## (-201)-cut slab of θ-Al2O3 (C2/m) with 2 cationic layers and vacuum on both sides, indices based on a 11.8 × 2.9 × 5.6 Å unit cell, bare surfaces
r²SCAN on r²SCAN+rVV10 geometries results
remark: not checked against measurements; the film left that phase as it relaxed, and what it became depends on the search
surface excess energy per unit area relative to the parent crystal, averaged over both sides: 1.043 J/m2
energy relative to the bulk α (corundum, R-3c) phase: 723.4 meV per cation
abs. face-to-face vacuum-level offset: 1.66 eV

## non-polar orthorhombic (Pbcn) HfO2 with Sc on 12.5% of the cation sites and F on 6.25% of the anion sites, stress-free, one quasi-random Hf28Sc4O60F4 cell
r²SCAN+rVV10 results
remark: not checked against measurements
short lattice constant of the pseudocubic cell: 4.899 Å
intermediate pseudo-cubic cell parameter: 5.212 Å
largest of the three pseudocubic cell lengths: 5.712 Å

## amorphous gallium-zinc oxide (1:5 Ga:Zn), O atom (neighbours Ga at 1.87 Å (which has 3 O), Zn at 2.00 Å (4 O), Zn at 2.04 Å (4 O), Zn at 2.36 Å (4 O); 2.7 Å from the defect) at an O vacancy holding one H (charge 0; as H on metal; the missing O was bonded to 1 Ga and 2 Zn; nearest metals Zn at 1.8 Å, Zn at 2.1 Å, Zn at 2.7 Å, Zn at 2.8 Å and Ga at 2.8 Å)
r²SCAN results
remark: a learned potential made the glass; the structure isn't a minimum in HSE06; this form is never the stable one in HSE06
s-projected atomic spin population (PAW sphere): 0.010 electrons
p-projected spin density integrated over the atomic PAW sphere: 0.115 electrons

## beta-Ga2O3 (C2/m), S on O's site next to interstitial O, charge 0, on the O site with 3 Ga at 1.84 to 1.94 Å, atom: Ga with 3 O at 1.81 to 1.82 Å and 1 S at 2.25 Å, 2.3 Å from the defect
HSE06 ΔSCF on r²SCAN geometries results
remark: such values missed their lab check, which had only other elements
Ga 2p XPS chemical shift vs. the equivalent site in the defect-free crystal: 0.43 eV
Ga 2p XPS chemical shift vs. the mean of all gallium sites in the defect-free crystal: 0.47 eV

## c-CH2CH2CH2CH2CH/Ir(111)
optB88-vdW//rev-vdW-DF2 results
remark: the same calculation in rev-vdW-DF2 missed its lab check
formation energy referenced to gas-phase CH4 and H2: 3.18 eV

## SiHOCH3(ads) → CH3O(ads) + SiH(ads) on NbSi2(10-12) with Si termination
harmonic transition-state theory on r²SCAN+rVV10//rev-vdW-DF2 results
remark: the same calculation in rev-vdW-DF2 missed its lab check on barriers; the surface itself rearranges
base-10 logarithm of the forward reaction rate constant in s⁻¹ at 200 °C: 9.7
base-10 logarithm of the forward reaction rate constant in s⁻¹ at 300 °C: 10.2
base-10 logarithm of the forward reaction rate constant in s⁻¹ at 400 °C: 10.5

## rock salt AlN with Be on 12.5% of the cation sites and compensating vacancies on 4.17% of the N sites, stress-free, one quasi-random Al42Be6N46 cell
r²SCAN results
remark: not checked against measurements
unit-cell dimension a: 4.030 Å

## (100) surface of HfF4, reaction Hf* + 4 F* + 2 Ga(NMe2)3(g) → Hf vacancy + HfF2(NMe2)2(g) + 2 GaF(NMe2)2(g) at a top Hf atom (originally bonded to 6 F), 1.52 nm² supercell
RPBE//r²SCAN+rVV10 results
remark: r2SCAN+rVV10 missed its lab check on which materials etch
ΔE_rxn per atom removed (overall reaction): 1.42 eV

## amorphous indium-gallium oxide (1:2 In:Ga), O atom (bonded to 3 Ga at 1.83 to 2.06 Å), quenched sample no. 1, free of defects
r²SCAN results
remark: such values missed their lab check; a learned potential made the glass
oxygen-17 quadrupolar coupling C_Q: 4.35 MHz
quadrupolar asymmetry parameter ηQ: 0.63

## dissociation of adsorbed AlH(CH3)2 into adsorbed AlH(CH3) and CH3 on mixed Al/Ni-terminated NiAl(110) precovered with 12.8 aluminum atoms per nm², supercell area of 0.94 nm²
optB88-vdW//rev-vdW-DF2 results
remark: this method puts whole depositions too far uphill; an adsorbed state may be short-lived; the surface itself rearranges
ΔE_rxn (species adsorbed separately): 0.08 eV

## quartz (SiO2) (P3_221), Os(Si), total magnetization (μB): 1 for q = +1, 0 for q = 0
r²SCAN results
remark: the spin is unsure; such barriers missed their lab check, and real ones can be far lower
nonradiative electron capture barrier in the Marcus approximation, charge state +1 before capture: 2.09 eV
Marcus barrier for valence-band hole capture by the 0 charge state: 0.49 eV

## amorphous indium gallium zinc oxide with an atomic ratio of In:Ga:Zn = 2:1:2, O atom (bonded to 3 In; 3.59 Å from the defect) at an O vacancy holding one H (charge +1; as H on metal; the missing O was bonded to 1 In, 1 Ga and 1 Zn; nearest metals Ga at 1.6 Å, Zn at 2.0 Å, In at 2.4 Å, Zn at 3.5 Å and Zn at 3.7 Å)
LAK on r²SCAN geometries results
remark: such values missed their lab check; a learned potential made the glass
oxygen-17 quadrupolar coupling C_Q: 2.78 MHz

## bare TiSi2 (001) substrate (C54 phase), C atom (in CO; bonded to O, and to Ti of the surface) of reacted CoCp(CO)2 (split into C5H5Co (on Si and Ti), CO (on Ti) and CO (on Si and Ti)), 0.64 nm⁻² coverage
RPBE ΔSCF on r²SCAN+rVV10 geometries results
remark: its lab check passed, but had no case like this; the thin slab distorts; the surface is metastable, as it has a lower form; other products may be lower
C 1s binding energy (referenced to the Fermi level, calibrated to one measured line): 285.22 eV

## baddeleyite-type HfO2, H(i)-H(i) complex, total magnetization (μB): 0 for q = 0, 1 for q = -1
HSE results
remark: one charge is never the lowest (negative U)
(0/−) thermodynamic transition level above the valence band edge: 5.56 eV
(0/−) thermodynamic transition level below the conduction band edge: 0.16 eV

## the gas-phase dissociation TiF3Cl⁻ → TiF2Cl⁻ + F
ωB97M-V//ωB97X-D3(BJ) results
remark: not checked against measurements; a ground state's spin is unsure
ΔE of dissociation at 0 K: 6.20 eV

## dissociation of gaseous As(O)H2⁺ into As(O)H and H⁺
ωB97M-V//ωB97X-D3(BJ) results
remark: not checked against measurements
ΔE of dissociation at 0 K: 5.96 eV